PBEsol+D3(BJ) predicts that Mg4STe3 (space group Pmn21) has a volume per atom of 29.6 Å³ per atom.
r2SCAN gives Ti2WC2Si (space group P3m1) a volume per atom of 11.9 Å³ per atom.
HSE06+D3(BJ) predicts that titanium tin platinum sulfide (TiSnPtS6) (space group R3) (biaxial ε∥ = -2.4%, (0001) plane) has a volume per atom of 19.1 Å³ per atom.
PBEsol predicts that the Na-Ca-Zn compound NaCa3Zn2 (space group P4mm) has a volume per atom of 28.5 Å³ per atom.
HSE06 predicts that ZnGa2SiAs4 (space group I-42m) (biaxial ε∥ = -2%, (100) plane) has a softest optical mode frequency at q = 0 (negative if unstable) of 78.23 cm⁻¹.
SevenNet-0 (machine-learned potential) gives cerium scandium silicide (CeScSi) (space group I4/mmm) (biaxial ε∥ = -1%, (001) plane) (remark: without LO-TO splitting) a maximum zone-center phonon frequency (no LO-TO splitting) of 222 cm⁻¹.
HSEsol gives cubic BaNbO3 (external pressure of 10 GPa) a computed electronic band gap of 0.00 eV.
PBEsol gives the In-Sn compound InSn (space group P4/mmm) (external pressure of 4 GPa) a cell parameter a of 3.118 angstrom, a unit-cell edge length c of 5.022 angstrom, a theoretical density of 7.944 g/cm3, an average distance from each atom to its closest neighbor of 3.118 angstrom, a minimum first-shell distance around Sn of 3.118 angstrom and a maximum first-shell bond length around tin of 3.341 angstrom.
G0W0+BSE predicts that Ag2ZrF6 (space group P-31m) has an EB of the lowest-lying direct exciton of 1.822 eV and a refractive index at 589 nm including excitonic effects of 1.622.
BEEF-vdW gives indium aluminum antimonide (InAlSb2) (space group P4/mmm) a density of states within about 0.2 eV of the Fermi energy of 0.587 states/eV per atom.
PBEsol predicts that SrSi2 (space group P4332) has a Hill shear modulus of 32.01 GPa, a Hill Young's modulus EH of 82.15 GPa, an elastic modulus C11 of 86.67 GPa, an elastic modulus C12 of 51.42 GPa, an elastic modulus C44 of 47.70 GPa and a Poisson's ratio νH in the Hill approximation of 0.283.
HSE06 predicts that Ca3NAs (space group P63/mmc) has a formation energy per atom of -1.03 eV atom⁻¹.
HISS predicts that ZrSnSe3Te (space group P3m1) has a computed electronic band gap of 0.00 eV.
r2SCAN+D3(BJ) gives In3BN2P2 (space group P3m1) a computed electronic band gap of 0.00 eV.
PBEsol gives HgMn3S2Te2 (space group R3m) (remark: not the ground state) a formation energy per atom of -0.12 eV atom⁻¹.
BLYP gives lanthanum palladium iridium germanide (LaPdIrGe2) (space group I-4m2) a volume per atom of 20.9 Å³ per atom.